NbCrP (niobium chromium phosphide) (P-62m, hexagonal), (10-10) surface plane, 5.5 Å thick film by HSE (remark: doubtful) => workfunction 3.98 eV
ZrPtZn2 (F-43m), (110) surface, 4.5 Å film by r2SCAN+SOC => mean density of states in a window of roughly ±0.2 eV centred on EF 0.761 states/eV per atom
Rb4BeP2 (rubidium beryllium phosphide) (R-3m, rhombohedral), (11-20) surface plane, 5.7 Å thick film by HSE => E_vac − E_CBM 1.06 eV
CdAg2GeSe3Te (Cm, monoclinic), (010) surface plane, 4.2 Å thick film by r²SCAN => ionization energy 5.83 eV
Al2In5NP6 (P1, triclinic), Ge_{P} center (site 3 of 6), 1 out of 12 by BLYP (remark: doubtful: it includes the strain energy of another functional's geometry) => substitution energy E_sub 1.91 eV
HfCl2Br2 (P2/c, monoclinic) by DSH => theoretical widest DOS gap near the Fermi level EF 5.904 eV, theoretical electronic gap between occupied and empty levels 5.904 eV
MoW2S5Te (P3m1, trigonal), As_{S} center (site 2 of 5), 1 out of 20 by BEEF-vdW => theoretical widest DOS gap near the Fermi level EF 0.456 eV, theoretical electronic gap between occupied and empty levels 0.000 eV
TlZnCl3 (Cc), neutral Cl vacancy (site 3 of 3), 30-atom cell, from the pure elements by HSE => E_form 3.70 eV
ScVSb (Pnma), (001) surface, 12.6 Å film by HISS => workfunction 3.57 eV
In3Ga3Al2Sb8 (Cm), Pb substituting for Ga (site 1 of 3), 1 in 9 by r²SCAN (remark: doubtful) => substitution energy E_sub 0.85 eV
CdAl2SnO6 (cadmium aluminum tin oxide) (R3, rhombohedral), neutral Al_{Sn} center, 40 atoms per supercell by mBEEF => theoretical widest DOS gap near the Fermi level EF 3.045 eV, theoretical electronic gap between occupied and empty levels 0.000 eV
U2PN2 (P-3m1, trigonal) by LDA+SOC => magnetization M 0.17 Bohr magnetons per atom
Sc4PtIn3 intermetallic (P4/mmm, tetragonal), (110) surface plane, 6.8 Å thick film by GGA-PBEsol => γ_surf 1.16 J/m^2
ilmenite-type ZnGeO3 (R-3), Na substituting for Ge, 1 in 8 by r²SCAN => theoretical widest DOS gap near the Fermi level EF 2.134 eV, theoretical electronic gap between occupied and empty levels 0.384 eV
PdCu4In (F-43m), Ga substituting for In, 1 in 4 by r²SCAN => length of lattice vector a 6.840 angstrom, average nearest-neighbor distance at the 16-coordinate dopant site 2.842 angstrom, relative change in mean atomic volume -1.304 %
Ca2PtCuAl4 (Pm) by r²SCAN => cell volume per atom 19.5 Å³/atom